* Sr2YBiO2Te3 [Cm], -1.2% (001) biaxial strain: GGA-PBEsol electron effective mass 0.56 m_e
* GaSCl [Amm2], (001) in-plane biaxial strain of +1.5%, no out-of-plane cell relaxation: r2SCAN+D4 electron effective mass 0.32 m_e
* Rb2HgSe2 [C2/m], constrained to the Cs2HgSe2 lattice: r2SCAN meta-GGA electron effective mass 0.38 m_e
* HfSn2Se6 [C2/m]: r2SCAN meta-GGA electron effective mass 0.89 m_e
* CS14 [R-3m], at 2 GPa: HSE06+D3 (remark: doubtful) electron effective mass 1.48 m_e
* ScInC3N6 [Cm]: GGA-PBEsol electron effective mass 1.38 m_e
* ordered Cd0.625Mg0.375S0.875Te0.125 [Cm]: WC electron effective mass 0.17 m_e
* ordered Ge0.75Si0.25C [P-6m2], [11-20] axis strained uniaxially by -2%: GFN1-xTB (tight binding) (remark: doubtful: it relaxed to a cell whose proportions differ from the given one's by over 8%) electron effective mass 0.59 m_e
* CaMg5Se6 [C2/m], (100) in-plane biaxial strain of +1.6%, no out-of-plane cell relaxation: GLLB-SC electron effective mass 0.39 m_e
* ordered Hg0.4Mg0.6S0.8Se0.2 [R3m]: SCAN+rVV10 electron effective mass 0.14 m_e
* Mg4AlGaO7 [P6_3/mmc]: MGGAC electron effective mass 0.43 m_e
* Rb2PdH6 [Fm-3m], +0.5% (001) biaxial strain: vdW-DF-C09 (remark: doubtful) electron effective mass 0.86 m_e
* Ba2SOCl2 [C2]: HSE06+D3 electron effective mass 0.96 m_e
* Na3NbSe2Te2 [Fmm2]: GGA-PBEsol electron effective mass 0.79 m_e
* Cu2Bi2TiO4SeS [Cmcm]: r2SCAN meta-GGA (remark: doubtful: the gap is so narrow that the bands may be inverted) electron effective mass 1.94 m_e
* Mg2V2O7 [P-1], [010] axis strained uniaxially by +0.5%: HSE06 hybrid DFT (remark: doubtful) electron effective mass 4.05 m_e
* GaAlBP3 [Imm2], constrained to the InAlBP3 lattice: rSCAN electron effective mass 0.37 m_e
* Al6As5Sb [Pm]: DFT-LDA (remark: doubtful) electron effective mass 0.24 m_e
* Ca3HfMn2O9 [P-3m1], constrained to the Sr3HfMn2O9 lattice: rSCAN (remark: doubtful) electron effective mass 0.63 m_e
* C22H32Te4 [P-1]: rVV10 (remark: doubtful: the gap is so narrow that the bands may be inverted) electron effective mass 2.06 m_e
* C4H10N2O4 [P212121], -0.5% biaxial strain in the (001) plane: HSE06+D3 electron effective mass 2.99 m_e
* BeHgZn8Se6Te4 [C2]: SOGGA electron effective mass 0.09 m_e
* LiAs3O8 [C2/m]: MGGAC electron effective mass 0.54 m_e
* BaSiCl6 [Fm-3m]: PBEsol+D3 electron effective mass 0.56 m_e
* Zn2OCl2 [Fddd]: GGA-PBEsol electron effective mass 0.30 m_e
* Al2SSeTe [P1], P1 order with 62% unlike pairs: TASK electron effective mass 0.41 m_e
* SrSi4O9 [P-6c2]: r2SCAN meta-GGA electron effective mass 0.53 m_e
* KBa2BiO5 [Immm], -0.5% (010) biaxial strain: GGA-PBEsol electron effective mass 0.72 m_e
* AlGaTe2 [Cm]: rVV10 (remark: doubtful) electron effective mass 0.25 m_e
* C7Br5N [Pc]: HSE06+D3 (remark: doubtful) electron effective mass 3.74 m_e
* ZnAs2F12 [P-1], external pressure of 3 GPa: rev-vdW-DF2 electron effective mass 0.74 m_e
* Ba2MgN6Ge6O6 [R-3]: GGA-PBEsol electron effective mass 0.36 m_e